Within r2SCAN+rVV10, the reaction O(surface) + 1/2 S2(g) → S(surface) + 1/2 O2(g) on initially bare MgO(100) with 5.7 × 10¹⁴ O cm⁻² replaced by S (1.41 nm² surface cell) (remark: not checked against measurements; a rebuilt layer, which a real surface needn't reach) is found to have a mean reaction energy (from zero up to this coverage) of 2.39 eV. Within r2SCAN+rVV10, the reaction Si-O + HCl → Si-Cl + H-O of one molecule with one Si-O bond in BSG (Si30B8O72, B:Si = 4:15) (transition state of the reaction at one 1.62 Å bond chosen for a low-energy saddle point, where the Si under attack has 4 O neighbours and the leaving O has 2 Si, its other bond lying at 127° to this one) (remark: the glass is a bond-switching model) is found to have a Bader charge of the attacked Si of 3.22 e, a Bader charge of the leaving O of -1.55 e, a Bader charge of the molecule's Cl of -0.71 e and a Bader charge of the transferred H of 0.66 e. The Si–H complex (Si_As–H_i) in zinc-blende boron monoarsenide (most stable geometry for each charge state) was studied in DFT (r2SCAN) (remark: not checked against measurements), where its relaxation volume (charge 0) equals 4.7 Å³, its slope of the formation energy with tensile biaxial strain in the (001) plane (charge 0, minimum over orientations) equals -67 meV/%, its slope of the formation energy with tensile biaxial strain in the (001) plane (charge 0, maximum over orientations) equals -55 meV/%, its slope of the formation energy with tensile strain under uniaxial stress along [110] (charge 0, minimum over orientations) equals -60 meV/% and its slope of the formation energy with tensile strain under uniaxial stress along [110] (charge 0, maximum over orientations) equals -6 meV/%. gaseous Ti(NMe2)3(O2CH) (name: tris(dimethylamido)(formato)titanium) was studied in ωB97X-D3(BJ), where its shortest Ti-N distance (center to ligand) equals 1.859 Å, its longest Ti-N distance (center to ligand) equals 1.883 Å, its shortest Ti-O distance (center to ligand) equals 2.142 Å, its longest Ti-O distance (center to ligand) equals 2.260 Å, its smallest N-Ti-N angle equals 102 degrees and its largest N-Ti-N angle equals 108 degrees. An O atom (bonded to 3 Ga at 1.86 to 1.92 Å) in non-crystalline Ga2O3 (non-defective cell, melt-quench realization 5) was studied in r2SCAN with semicore states (remark: such values missed their lab check; a learned potential made the glass), where its quadrupole coupling C_Q of ¹⁷O equals 5.61 MHz. Within r2SCAN+rVV10, the etch step (*C)3Si• + Br2(g) → (*C)3SiBr + Br(g) (the dangling bond taking Br from Br2) on H-terminated 4H-SiC(0001) (one H per surface Si atom) (0.98 nm² surface cell) (remark: on the hexagonally stacked one of this polytype's two terraces) is found to have a highest occupied level of the slab (before the step, relative to vacuum) of -5.37 eV, a lowest unoccupied level of the slab (before the step, relative to vacuum) of -3.63 eV, a highest occupied level of the slab (after the step, with any gaseous product gone, relative to vacuum) of -6.27 eV and a lowest unoccupied level of the slab (after the step, with any gaseous product gone, relative to vacuum) of -3.45 eV. A freestanding 1.07-nm-thick (100)-oriented thin film of cubic Al2Sc (space group Fd-3m) (11 layers, Al on both surfaces, 300 K, current ∥ more conductive in-plane <110>) was studied in PBEsol on rescaled r2SCAN geometries (remark: not checked against measurements), where its ballistic conductance per width (Fermi level shifted by -0.2 eV) equals 4.74 G₀/nm, its ballistic conductance per width (Fermi level shifted by -0.1 eV) equals 5.11 G₀/nm, its ballistic conductance per width (Fermi level shifted by +0.1 eV) equals 5.39 G₀/nm and its ballistic conductance per width (Fermi level shifted by +0.2 eV) equals 5.88 G₀/nm. Al on Ge's site next to N on Ge's site in diamond-cubic Ge (space group Fd-3m) (at the measured lattice, charge -1, spin 1/2, about Cs symmetry, nucleus: Al with 1 N at 1.90 Å and 3 Ge at 2.49 to 2.54 Å, part of the defect, 3.61 Å from the atom with the most spin) was studied in DD-PBE0 on HSE06 geometries (remark: this charge is never the stable one), where its quadrupole coupling eQVzz/h of ²⁷Al equals -6.22 MHz and its net spin on the atom (in its Voronoi cell) equals 0.012 electrons. N2O on Mo(110) with 1.8 preadsorbed CH2CHCHCH2 per nm² (surface cell area 1.12 nm²) was studied in RPBE//rev-vdW-DF2 (remark: the same calculation in rev-vdW-DF2 missed its lab check on clean surfaces; the layer rearranges into a higher form than its reference, and a lower one may exist; an adsorbed state may be short-lived; it may split as it lands; the layer has a lower arrangement that the search missed), where its adsorption energy (negative if bound) equals -1.78 eV. The reaction Al* + F* + NH3(g) → Al(NH2)* + HF(g) at a top Al atom (originally bonded to 3 F and 3 O) on F-terminated α-Al2O3(0001) (10.2 F/nm²) (for a reconstructed variant of the surface, lateral cell area 1.37 nm²) was studied in r2SCAN+rVV10 (remark: not checked against measurements; the surface has many rebuilt forms, and lower ones may exist), where its reaction energy of the ligand's uptake equals 0.04 eV. Within rev-vdW-DF2, Ni(CO)(a) → Ni(a) + CO(a) on the Ni2Al3(10-11) surface terminated by Al (remark: this method puts whole depositions too far uphill) is found to have a reaction energy (each species adsorbed separately) of 0.51 eV. Within r2SCAN + transition-state theory, O-vacancy defect in amorphous In2O3 (averaged over samples) (remark: a learned potential made the glass; not checked against measurements; some of HISS's saddles weren't converged) is found to have a log10 of the defect's diffusivity in cm²/s (charge +2, at 100 °C) of -16.5. F on Te's site in free-standing monolayer 2H-MoTe2 was studied in hybrid DFT (HSE06) (remark: may be a broken-symmetry spin state; such sites, shapes and spins missed their lab check), where its net spin moment (charge -2) equals 1 μB. The La–W complex (La_Hf–W_Hf) in monoclinic hafnium(IV) oxide (charge -1, spin 1, about C1 symmetry, nucleus: O with 1 W at 2.00 Å, 1 Hf at 2.03 Å and 1 La at 2.41 Å, 2.0 Å from the atom with the most spin) was studied in PBEsol on HSE06 geometries, where its isotropic ¹⁷O hyperfine coupling a equals 1.33 MHz, its axial ¹⁷O hyperfine coupling b (A∥ = a + 2b) equals -2.52 MHz, its quadrupole coupling eQVzz/h of ¹⁷O equals -2.68 MHz and its net spin on the atom (in its Voronoi cell) equals 0.071 electrons. The Al–N complex (Al_Zn–N_Se) in zinc monoselenide (charge 0, C3v symmetry, local vibrational mode: the 2nd highest of 4, 2-fold degenerate) was studied in DFT (r2SCAN), where its harmonic wavenumber equals 482 cm-1, its harmonic wavenumber (64-site cell, one k-point) equals 480 cm-1 and its harmonic wavenumber (¹⁵N in place of ¹⁴N at the defect's N) equals 467 cm-1. Within DD-RSH-CAM, interstitial N in cubic ordered Ga0.25Al0.75P (space group P-43m) (ordered alloy) is found to have a distance from the N atom to its nearest neighbour, P (charge +2) of 1.64 Å, a distance from the N atom to its nearest neighbour, P (charge +1) of 1.60 Å, a distance from the N atom to its nearest neighbour, P (charge 0) of 1.65 Å and a distance from the N atom to its nearest neighbour, P (charge -1) of 1.70 Å. Within r2SCAN molecular dynamics, a recoil event initiated on the oxygen sublattice of indium gallium zinc oxide (layered, Ga/Zn-ordered, axes b < a < c, PKA bonded to 1 Ga and 3 In, 182-atom supercell, 0 K, recoil along [-1 0.49 -0.37], 60° from the closest bond direction, impact parameter 0.8 Å to the Zn atom 3.7 Å ahead, single trajectory, recoil energy 20.6 eV) (remark: may be off, as a trajectory didn't conserve energy well) is found to have a kinetic energy of the struck atom (at 2.85 fs) of 19.73 eV, a kinetic energy of the struck atom (at 4.29 fs) of 18.75 eV, a kinetic energy of the struck atom (at 5.74 fs) of 17.66 eV, a kinetic energy of the struck atom (at 8.75 fs) of 15.14 eV, a kinetic energy of the struck atom (at 12.84 fs) of 11.78 eV and a kinetic energy of the struck atom (at 18.42 fs) of 7.60 eV. Within PBEsol on rescaled r2SCAN geometries, a freestanding nanowire (growth direction [110], diameter 0.48 nm) of tetragonal zirconium trialuminide (space group I4/mmm) (D0₂₃ structure, 6 atoms per repeat unit, composition Al4Zr2) is found to have a largest atomic magnetic moment of 0.31 μB, a lowest atomic magnetic moment (negative if opposed to the largest) of -0.01 μB and a net sum of the atomic magnetic moments (per 6-atom cell) of 0.64 μB. a Si dangling bond (backed by two Si and one O) with added F near the interface of Hf0.5Zr0.5O2/SiO2 on Si(001) (0.5 Å into the Si from interface 4, the lower (001) face of Si against SiO2) was studied in hybrid DFT (HSE06) (remark: one site in one model; the site was built around H, so may be tight; a lower structure may be missing; not checked against measurements), where its binding energy (positive if bound) relative to interstitial F 6.6 Å into the Si (Fermi level at the VBM of Si) equals 2.78 eV, its binding energy (positive if bound) relative to interstitial F 6.6 Å into the Si (Fermi level at mid-gap of Si) equals 3.59 eV and its binding energy (positive if bound) relative to interstitial F 6.6 Å into the Si (Fermi level at the CBM of Si) equals 3.53 eV. γ-InSe:As (R3m) with 6.25% of Se replaced by As (1.1 × 10^21 cm^-3) (bulk van der Waals crystal, ordered neutral dopants on the site next to 3 In in the layer's lower half along z, lattice fixed at undoped-host r2SCAN+rVV10 values, 3m site, without spin-orbit coupling) was studied in LAK on r2SCAN+rVV10 geometries (remark: not checked against measurements; another form is close in energy, and other methods may prefer it), where its Fermi level below the valence band edge (undoped host with as many holes in rigid bands) equals 0.462 eV and its density of states at the Fermi level (undoped host with as many holes in rigid bands) equals 4.1e+21 per eV per cm³. Ga on Al's site next to O on N's site in wurtzite AlN (space group P63mc) (charge 0, spin 1/2, about Cs symmetry, nucleus: Al with 4 N at 1.87 to 1.90 Å, 6.27 Å from the atom with the most spin, mean of 2 alike) was studied in DD-PBE0 on HSE06 geometries (remark: this charge is never the stable one; rough, as it's sensitive to the k-mesh; the isotropic part lacks core polarization), where its isotropic ²⁷Al hyperfine coupling a equals 7.84 MHz and its axial ²⁷Al hyperfine coupling b (A∥ = a + 2b) equals -0.13 MHz. Within harmonic transition-state theory on rev-vdW-DF2, decomposition of SiH3N(CH3)2* to N(CH3)2* + SiH3* on C54-structured TiSi2(111) with Si termination and a precoverage of 17.6 Ti/nm² (surface cell area 1.36 nm²) (remark: this method missed its lab check on clean surfaces' barriers; the program warned about an electronic state; an adsorbed state may be short-lived; it may split as it lands; may be too fast, as any rise to the separated fragments isn't counted) is found to have a log10 of the forward rate constant in s⁻¹ (200 °C) of 11.3, a log10 of the forward rate constant in s⁻¹ (300 °C) of 11.6 and a log10 of the forward rate constant in s⁻¹ (400 °C) of 11.9. a single Bi adatom at a triangular-microfacet step edge (B step) on the (111) face of Cu was studied in transition-state theory on r2SCAN+rVV10 (remark: this method missed its lab check on barriers), where its rate per path of descending the step by a hop (25 °C) equals 11 s⁻¹, its rate per path of descending the step by a hop (100 °C) equals 1600 s⁻¹, its rate per path of descending the step by a hop (250 °C) equals 460000 s⁻¹ and its rate per path of descending the step by a hop (400 °C) equals 1.1e+07 s⁻¹. Within r2SCAN+rVV10//rev-vdW-DF2, the reaction SiHCl3* → SiHCl2* + Cl* on Si-terminated MnP-type RhSi(011) (axes b < a < c) precovered with 3.8 PF3 per nm² (surface cell area 1.58 nm²) (remark: the same calculation in rev-vdW-DF2 missed its lab check on clean surfaces' barriers; the clean surface's value is doubtful; it binds differently on the clean surface) is found to have an energy of the transition state less that on the clean surface, both relative to the gas of 1.26 eV. a (110) superlattice of perovskite CaTiO3 and CaHfO3 (1 and 1 cation planes in turn, stress-free, space group P21/c, pseudocubic axes a ≤ b) was studied in DFT-PBEsol (remark: not checked against measurements), where its lattice constant a equals 3.879 Å, its lattice constant b equals 3.882 Å, its lattice constant c equals 3.954 Å, its volume per formula unit equals 59.53 Å³, its mean bond angle at the anions that join octahedra equals 148.5 degrees and its largest deviation of a cell angle from 90° equals 1.6 degrees. MoF6(a) → MoF5(a) + F(a) on Si-terminated Mo3Si(110) predosed to a coverage of 5.2 I atoms/nm² (surface cell area 1.35 nm²) was studied in r2SCAN+rVV10//rev-vdW-DF2 (remark: the same calculation in rev-vdW-DF2 missed its lab check on clean surfaces' barriers), where its activation barrier from the adsorbed reactant equals 0.43 eV. Within rev-vdW-DF2, a parallel bilayer of WSi2N4 on MoSi2N4 sliding from AbBcBbA BcCaCcB to AbBcBbA CaAbAaC stacking (site order bottom to top, uppercase = anion, coherently strained layers) (remark: not checked against measurements; this method probably binds layers somewhat too strongly) is found to have an interlayer binding energy (in AbBcBbA CaAbAaC stacking) of 23.07 meV/Å², a sliding barrier (out of AbBcBbA CaAbAaC stacking) of 11.51 meV per unit cell, a sliding barrier per area (out of AbBcBbA CaAbAaC stacking) of 1.573 meV/Å² and a sliding barrier (out of AbBcBbA BcCaCcB stacking) of 11.45 meV per unit cell. Within HISS, a Si vacancy near the interface of SiO2 on 4H-SiC(1-100) (0.2 Å into the 4H-SiC from interface 2, at a site bonded to 3 C + 1 O) (remark: one site in one model; a metastable level in HSE06; the defect moves or rebonds away from this site; a broken-symmetry spin state; the same calculation in HSE06 missed its lab check) is found to have a transition level above valence band of 4H-SiC (0/-1) of 2.09 eV. An O atom (bonded to 1 Ga and 2 Zn; 3.85 Å from the defect) at interstitial H (charge +1; as a hydroxyl; nearest metals Ga at 2.4 Å, Zn at 2.6 Å, Ga at 3.2 Å, Zn at 3.4 Å and Zn at 3.6 Å) in amorphous oxide of Ga and Zn in the atomic ratio 1:1 was studied in DFT (r2SCAN) (remark: not checked against measurements; a learned potential made the glass; includes a lasting rearrangement of the glass; without the cell's charged background, about 0.2 eV higher per unit of positive charge; with the core hole its sign may differ), where its initial-state O 1s binding-energy shift (relative to its element's mean in the defect-free film) equals -0.36 eV and its initial-state O 1s binding-energy shift (relative to the same atom without the defect) equals 0.23 eV. Mg in place of one Al atom 5.7 Å below the Al-terminated NiAl(100) surface was studied in r2SCAN+rVV10 on rescaled rev-vdW-DF2 geometries (remark: the same calculation in rev-vdW-DF2 missed its lab check on pure metals; the clean slab may be magnetic), where its substitution energy (Mg taken from solid Mg, Al returned to solid Al) equals 1.07 eV. Within r2SCAN on HSE06 geometries, Cd on Ga's site next to Zn on Ga's site in zinc-blende GaP (space group F-43m) (charge -1, spin 1/2, about Cs symmetry, nucleus: P with 3 Ga at 2.33 to 2.35 Å and 1 Cd at 2.51 Å, 4.07 Å from the atom with the most spin) (remark: the isotropic part lacks core polarization) is found to have an isotropic ³¹P hyperfine coupling a of 51.9 MHz and an axial ³¹P hyperfine coupling b (A∥ = a + 2b) of 31.2 MHz. the surface reaction SiH2I2* → SiHI2* + H* on silicon-terminated tetragonal WSi2(112) precovered with 9.6 CO/nm² (surface cell area 1.24 nm²) was studied in rev-vdW-DF2 (remark: this method missed its lab check on clean surfaces' barriers; the layer has a lower arrangement that the search missed; the surface itself rearranges; counts from the reactant's rearranged layer; the search may have missed a lower arrangement of the layer; may include a further rebuilding of the surface; the layer is metastable; only an estimate, as no saddle converged; it binds differently on the clean surface; the top lies below the separated reactants or products), where its energy of the transition state less that on the clean surface, both relative to the gas equals 1.25 eV.